{"compound": "orthorhombic In₆CuCo₅", "space_group": "No. 65", "method": "r²SCAN", "remark": "doubtful; without LO-TO splitting", "highest optical phonon frequency at Γ [cm-1]": 209}
{"compound": "tetragonal TiRb₂Br₅", "space_group": "No. 123", "method": "SevenNet-l3i5 (machine-learned potential)", "remark": "without LO-TO splitting", "highest optical phonon frequency at Γ [cm-1]": 227}